First-principles data

r2SCAN+rVV10 predicts that the etch step (*O)SiF3 + PF3(g) → *OPF2 + SiF4(g) (PF3 breaking the last Si-O back bond; once the site has reacted with 1 HF) on α-quartz SiO$_2$(0001) with a silanol number of 9.7 OH/nm² (all geminal) (A$_{cell}$ = 1.44 nm²) (remark: not checked against measurements) has an adsorption energy before reaction (negative if bound) of -0.23 eV, a reaction energy (from the separated reactants to the separated products) of 0.39 eV, a reaction energy (from the separated reactants to the separated products, at the best site found) of 0.11 eV and a reaction energy (from the separated reactants to the adsorbed products, before desorption) of 0.07 eV.